Simulation summary

Formula	Symmetry	Case	Functional	Remark	Result
monoclinic O₂Zr	-	Cl_O-F_O pair, charge -1, spin 1/2, on the O site with 3 Zr at a mean 2.09 Å and the O site with 3 Zr at a mean 2.09 Å, about C1 symmetry, nucleus: Zr with 6 O at 2.09 to 2.37 Å and 1 Cl at 2.49 Å, with the most spin	r2SCAN on HSE06 geometries	hardly checked against measurements for such a metal; this charge is never the stable one; much of the isotropic part may be the PAW potential's error; the isotropic part is numerically unsure by about 3 MHz; the orbital term is left out, and may be large; the isotropic part lacks core polarization; in a test radical the isotropic part was over 25% off the all-electron value	isotropic ⁹¹Zr hyperfine coupling a 38.2 MHz
zinc-blende BN	-	O_N-Si_B pair, charge 0, atom: B with 3 N at 1.53 to 1.75 Å and 1 Si at 2.05 Å, 2.1 Å from the defect	HSE06 ΔSCF on r2SCAN geometries	such values missed their lab check, which had only other elements	core-level B 1s binding-energy shift (relative to the perfect crystal) -2.03 eV
ZrC (zirconium carbide)	Fm3̄m	interstitial F (Fᵢ) diffusion, equilibrium configuration F replacing C (host C ejected), highest transition state for diffusion in 3D, 1-fold C coordination	r2SCAN	-	Bader charge of F -0.77 e; Bader volume of F 7.8 Å³
HfO₄Si	I4₁/amd	P_Si-Ti_Hf pair, defect charge 0, electron spin 1/2, point symmetry close to C_2v	PBEsol on HSE06 geometries	-	net spin on all the Hf atoms 0.02 electrons; net spin on all the O atoms 0.08 electrons; net spin on all the P atoms 0.00 electrons; net spin on all the Si atoms 0.00 electrons; net spin on all the Ti atoms 0.90 electrons
Mg at the Ir/TaN coincidence phase boundary, (111) plane of Ir against the Ta-terminated (0001) plane of WC-type TaN	-	Γ = 1/1.02 atoms/nm², 16:13 interface supercell, twisted by 13.9°, TaN lattice strained 2.7% and 2.7%	r2SCAN	not checked against measurements; an idealized interface, with no sites tried inside the TaN	segregation energy from a substitutional site in bulk Ir (negative if bound) (most stable site) -0.19 eV
RuSi (ruthenium silicide)	Pm3̄m	Ge_Ru, chemical potentials bounded by the elemental phases or spontaneous vacancy formation, competing compounds not considered	r2SCAN	not checked against measurements; may not be converged with the cell's size	solution energy (Ru-rich, Ge from bulk Ge) 4.33 eV; solution energy (Si-rich, Ge from bulk Ge) 4.06 eV
amorphous WO3	-	one H2 molecule, at one cell's lowest site, centred 2.9 Å from the nearest atom of the undisturbed glass, closest contact H to O 2.67 Å	r2SCAN+rVV10	not checked against measurements; a learned potential made the glass; its cells are open ones, with large voids; a structure isn't fully relaxed	solution energy (from the free gas, negative if bound) -0.13 eV; zero-point correction to the solution energy 0.07 eV
TaSi₂ (tantalum silicide)	P6₂22	suspended 0.83 nm diameter [21̄1̄0]-oriented nanowire, 18 atoms/cell, cell formula Ta₆Si₁₂, 300 K, I ∥ wire axis	PBEsol on rescaled r2SCAN geometries	not checked against measurements; partly reconstructed from the ideal cut	ballistic conductance (Fermi level shifted by -0.2 eV) 3.74 G₀; ballistic conductance (Fermi level shifted by -0.1 eV) 4.54 G₀; ballistic conductance (Fermi level shifted by +0.1 eV) 2.29 G₀; ballistic conductance (Fermi level shifted by +0.2 eV) 3.02 G₀
amorphous In-Zn oxide (In:Zn = 1:3)	-	O atom (bonded to 1 In and 3 Zn; 3.02 Å from the defect) at an O vacancy (charge 0; the missing O was bonded to 1 In and 3 Zn; nearest metals Zn at 1.6 Å, Zn at 1.8 Å, Zn at 1.8 Å, In at 2.6 Å and Zn at 3.1 Å)	r2SCAN	such values missed their lab check; a learned potential made the glass	quadrupole coupling C_Q of ¹⁷O 2.63 MHz; field-gradient asymmetry η 0.74
SiO2 on Si0.75Ge0.25(110) strained to Si	-	Si atom (bonded to 4 O at 1.57 to 1.74 Å; 2.3 Å from the defect's centre; 2.3 Å into the amorphous SiO2 from the interface) at interstitial H (charge +1; 1.2 Å into the amorphous SiO2 from the interface) in a stack	HSE06	one small model of the interface	intrinsic-atomic-orbital (IAO) charge of Si (ground state) 1.84 e
gaseous TaF4(OiPr)	-	name: tetrafluoro(isopropoxo)tantalum	binary-encounter-Bethe (BEB) theory on Hartree-Fock orbitals with an ωB97M-V threshold	not checked against measurements	total electron-impact ionization cross section at 12 eV 0.00843 Å²; total electron-impact ionization cross section at 15 eV 0.306 Å²
gas-phase dissociative ionization e⁻ + MgCp(NEt2) → MgCp + NEt2⁺ (rearranged) + 2 e⁻	-	-	r2SCAN-D4//ωB97X-D3(BJ)	not checked against measurements	thermochemical threshold energy at 0 K 8.03 eV
fourth transition state in the aqueous cleavage of the Hf-O bond of Hf(OH)3-OHf(OH)3 (a cluster model of HfO2) by HO2⁻ (keeping its O-O bond)	-	3 further explicit waters, etchant at 1 mol/L, a path on which the metal first binds the new group; at this point: Hf-O breaks	ωB97M-V/SMD//B3LYP-D4	-	Hf-O Wiberg bond order (bond to the leaving group) 0.07; intrinsic atomic orbital charge on the central Hf 1.70 e; intrinsic atomic orbital charge on the leaving O -0.86 e
H/Si(100)-(2×1) with H-Si-Si-H dimers	-	etch step (*Si)2(*SiH)Si• + CF4(g) → (*Si)2(*SiH)SiF + CF3(g) (the dangling bond taking F from CF4), periodic slab with a lateral area of 1.18 nm²	HSE06-D3(BJ)//r2SCAN+rVV10 with a ωB97M-V cluster correction	r2SCAN+rVV10 missed its lab check on barriers; semilocal DFT tends to lower or remove radicals' barriers	activation barrier (from the adsorbed state) 1.66 eV; transition-state energy (relative to the separated reactants) 1.52 eV; reverse barrier (from the adsorbed products) 1.86 eV; overall barrier (largest rise from any state to a later one, desorption included) 1.66 eV
step MoBr₄* + H* → MoBr₃* + HBr* on Mo₅Si₃(110) with Si termination	-	-	harmonic transition-state theory on optB88-vdW//rev-vdW-DF2	the same calculation in rev-vdW-DF2 missed its lab check on barriers; the path's real top is probably higher; only an estimate, as no saddle converged	log10 of the forward rate constant in s⁻¹ (200 °C, per site at unit coverages) -12.4; log10 of the forward rate constant in s⁻¹ (300 °C, per site at unit coverages) -7.5; log10 of the forward rate constant in s⁻¹ (400 °C, per site at unit coverages) -4.1; log10 of the backward rate constant in s⁻¹ (300 °C, per site at unit coverages) -9.3
gaseous InMe(iPr-amd)	-	name: (N,N'-diisopropylacetamidinato)(methyl)indium	ωB97M-V//ωB97X-D3(BJ)	not checked against measurements	adiabatic electron affinity 1.27 eV
gaseous Ti(tBu)(OMe)2	-	name: (tert-butyl)dimethoxotitanium	ωB97M-V//ωB97X-D3(BJ)	not checked against measurements; a ground state's spin is unsure	adiabatic electron affinity (the anion is rearranged) 0.31 eV
intermetallic RuTi	Pm3̄m	interstitial O (Oᵢ) diffusion	RPBE + harmonic transition-state theory on rescaled r2SCAN geometries and vibrations	not checked against measurements	log10 of the diffusivity in m²/s (100 °C) -28.0; log10 of the diffusivity in m²/s (400 °C) -18.3; log10 of the diffusivity in m²/s (800 °C) -13.8; activation energy of diffusion (Arrhenius slope at 400 °C) 1.61 eV; log10 of the diffusion prefactor D0 in m²/s (400 °C) -6.3
molybdenum (100) (clean starting surface, added fluorine coverage 15.2 nm⁻²)	-	recoil ejection of F from the surface, 4.841 eV F recoil perpendicular to and away from the surface, outermost site, 2 F–Mo surface bonds, cell area 0.79 nm², 0 K, one run	r2SCAN molecular dynamics	-	gain in potential energy (at 7.97 fs) 1.05 eV; gain in potential energy (at 17.63 fs) 2.56 eV; gain in potential energy (at 28.24 fs) 3.54 eV; gain in potential energy (at 45.9 fs) 4.07 eV; gain in potential energy (at 72.05 fs) 4.27 eV
the gas-phase dissociative electron attachment e⁻ + Mg(EtCp)(NH2) → Mg(EtCp) + NH2⁻	-	-	CCSD(T)//ωB97X-D3(BJ)	not checked against measurements	thermochemical threshold energy at 0 K 2.88 eV
isolated Ni(ads) at step B (triangular microfacet) of Pt(111)	-	-	PBEsol	the same calculation in r2SCAN+rVV10 missed its lab check on metal adatoms	adsorption energy at the step's foot, from the free atom (negative if bound) -5.020 eV
one zirconium atom on an unsupported 1T-TiS₂ monolayer with two sulfur vacancies, one on each side, at the closest possible distance	-	at its most stable site	r2SCAN+rVV10	at its deepest site the atom has taken the place of one Ti, which it pushed off; a lower state that displaces an atom of the sheet isn't counted	distance from the sheet's mid-plane 0.04 Å; Bader charge of Zr 1.96 e; Hirshfeld moment of Zr 0.03 μB; net spin moment 2 μB; shortest Zr-S distance 2.36 Å; shortest Zr-Ti distance 3.03 Å
gaseous RhCp(vtms)(CO)⁻	-	doublet, anion of: carbonyl(cyclopentadienyl)(vinyltrimethylsilane)rhodium	ωB97X-D3(BJ)	-	Hirshfeld spin population on the vinyltrimethylsilane ligand 0.01; Hirshfeld spin population on the carbonyl ligand 0.33
amorphous In-Zn oxide (In:Zn = 1:5)	-	Zn atom (bonded to 5 O; to 4 O without the defect; 2.64 Å from the defect) at interstitial H (charge -1; as a hydroxyl; nearest metals Zn at 2.5 Å, Zn at 2.6 Å, Zn at 2.6 Å, Zn at 2.7 Å and In at 2.7 Å)	LAK on r2SCAN geometries	such values missed their lab check; a learned potential made the glass; it may ionize in a larger cell; metals trap two of the electrons, and in HSE06 such forms are almost never as stable as charge +1; includes a lasting rearrangement of the glass	quadrupole coupling C_Q of ⁶⁷Zn 14.5 MHz